| crystal | symmetry | system | theory | remark | electron affinity (EA) [eV] |
|---|---|---|---|---|---|
| BaCa2Br6 | P-31m | (11-20) surface, 3.7 Å thick | vdW-DF2 | - | 3.39 |
| PH4Br | P4/nmm | atomically thin sheet, 1 monolayer | rev-vdW-DF2 | - | 2.33 |
| LiInSe2 | R-3m | (10-10) surface, 5.6 Å thick | HSEsol | - | 3.91 |
| HfAuN | R-3m | (10-11) surface, 12.1 Å film | vdW-DF-C09 | doubtful: the cells may differ in a second way, such as a distortion that only some of them made, so their differences needn't come from the stated change | 4.36 |
| InSb3Se6 | P21/m | (010) surface, 8.2 Å thick | HSE06 | - | 3.88 |
| AlSiP3 | Pnma | (001) surface, 6.1 Å thick | r2SCAN | - | 3.91 |
| Ba2SeH2 | P-3m1 | (10-11) surface, 10.4 Å thick | LDA | - | 1.22 |
| NaAuSe2 | P21/c | (100) surface, 13.6 Å thick | vdW-DF-cx | - | 4.38 |
| vacancy-ordered double perovskite Rb2HfCl6 | Fm-3m | (111) surface, 17.5 Å thick | LDA | - | 3.09 |
| LaY4As5 | C2/m | (110) surface, 7.8 Å film | HSE06 | doubtful: this k-mesh is coarse for a metal | 3.39 |
| In2PSb | Cm | (010) surface, 10.9 Å thick | PBEsol | - | 4.07 |
| BaZn2Sb2 | P-3m1 | (11-20) surface, 9.1 Å film | optB88-vdW | - | 2.62 |
| InAlS2Se | Cmc21 | atomically thin sheet, 2 ML | LDA | - | 4.87 |
| InGa2As2Sb | Imm2 | (100) surface, 8.4 Å thick | MS2 | - | 3.88 |
| ScCuSe2 | P3m1 | (11-20) surface, 11.7 Å thick | HISS | - | 3.45 |
| Rb2SrSnTe4 | I-42m | (001) surface, 11.9 Å thick | PBEsol+D3(BJ) | - | 3.91 |
| KTlSe3 | Cmc21 | (110) surface, 12.0 Å film | PBEsol | - | 4.03 |
| Ag2ZnIn2S5 | Cm | (010) surface, 7.9 Å thick | PBEsol+D3 | - | 4.42 |
| Hg2ZnTe3 | P3m1 | (11-20) surface, 9.0 Å film | LDA | - | 4.40 |
| K2PdS2 | Cmc21 | (010) surface, 5.7 Å thick | HSE06 | - | 1.31 |
| Fe2PVO7 | - | (010)-oriented film, approximately 8 Å in thickness, {11-20}-oriented in the parent hexagonal frame, sulfur in place of the outermost oxygen | PBEsol | - | 5.41 |
| AlBiSe | P21/m | sheet, 1 layer | optB88-vdW | - | 3.30 |
| NaLi4NBr2 | R-3m | (11-20) surface, 5.7 Å film | LDA | - | 2.22 |
| In4GaAs4Sb | Cm | (010) surface, 6.5 Å thick | r2SCAN | - | 4.45 |